Calculations on the gas-phase reaction Zn(nPr)2 → Zn(nPr) + nPr with PBE0-D3(BJ) (remark: the same calculation in ωB97M-V missed its lab check) yield a bond dissociation enthalpy at 298 K of 267.1 kJ/mol and a reaction entropy change at 298 K, 1 bar of 199 J/(mol K).

With ωB97M-V//PBE0-D3(BJ), we obtain for the gas-phase reaction PMe2Ph → PMe2 + Ph (remark: not checked against measurements) a bond dissociation enthalpy at 298 K of 356.4 kJ/mol, a Gibbs energy change on reaction at 298 K and 1 bar of 302 kJ/mol, a Gibbs energy change on reaction at 500 K and 1 bar of 265 kJ/mol and a Gibbs energy change on reaction at 700 K and 1 bar of 228 kJ/mol.

Calculations on the gas-phase reaction TiCl2(NH2)2 → TiCl2(NH2) + NH2 with ωB97M(2)//PBE0-D3(BJ) (remark: not checked against measurements) yield a bond dissociation enthalpy at 298 K of 341.0 kJ/mol.

With PBE0-D3(BJ), we obtain for the gas-phase reaction SbCl2I → SbCl2 + I a bond dissociation enthalpy at 298 K of 212.8 kJ/mol and a reaction entropy change at 298 K, 1 bar of 125 J/(mol K).

With ωB97M(2)//PBE0-D3(BJ), we obtain for the gas-phase reaction Ge(allyl)2 → Ge(allyl) + allyl (remark: not checked against measurements) a bond dissociation enthalpy at 298 K of 210.6 kJ/mol.

Calculations on the gas-phase reaction SiMe3(SiH3) → SiMe3 + SiH3 with ωB97M(2)//PBE0-D3(BJ) yield a bond dissociation enthalpy at 298 K of 329.4 kJ/mol.

With ωB97M-V//PBE0-D3(BJ), we obtain for the gas-phase reaction SeMePh → SeMe + Ph (remark: not checked against measurements) a bond dissociation enthalpy at 298 K of 306.3 kJ/mol, a Gibbs energy change on reaction at 298 K and 1 bar of 256 kJ/mol, a Gibbs energy change on reaction at 500 K and 1 bar of 221 kJ/mol and a Gibbs energy change on reaction at 700 K and 1 bar of 186 kJ/mol.

With ωB97M(2)//PBE0-D3(BJ), we obtain for the gas-phase reaction GaCl(NMe2)2 → Ga(NMe2)2 + Cl (remark: not checked against measurements) a bond dissociation enthalpy at 298 K of 444.1 kJ/mol.

With ωB97M-V//PBE0-D3(BJ), we obtain for the gas-phase reaction HfF(OH)3 → HfF(OH)2 + OH (remark: not checked against measurements) a bond dissociation enthalpy at 298 K of 544.7 kJ/mol, a Gibbs energy change on reaction at 298 K and 1 bar of 500 kJ/mol, a Gibbs energy change on reaction at 500 K and 1 bar of 471 kJ/mol and a Gibbs energy change on reaction at 700 K and 1 bar of 444 kJ/mol.

Calculations on the gas-phase reaction CoCp(C2Me2)(CO) → CoCp(C2Me2) + CO (C2Me2: 2-butyne) with ωB97M-V//PBE0-D3(BJ) (remark: this method missed its lab check; unsure, as CCSD(T) disagrees; a ground state's spin is unsure) yield a bond dissociation enthalpy at 298 K of 58.4 kJ/mol, a Gibbs energy change on reaction at 298 K and 1 bar of 5 kJ/mol, a Gibbs energy change on reaction at 500 K and 1 bar of -30 kJ/mol and a Gibbs energy change on reaction at 700 K and 1 bar of -65 kJ/mol.

Calculations on the gas-phase reaction BBr → B + Br with CCSD(T)//PBE0-D3(BJ) (remark: not checked against measurements) yield a bond dissociation enthalpy at 298 K of 420.6 kJ/mol.

With r²SCAN-D4//PBE0-D3(BJ), we obtain for the gas-phase reaction NbF4Cl → NbF4 + Cl (remark: not checked against measurements) a bond dissociation enthalpy at 298 K of 377.7 kJ/mol.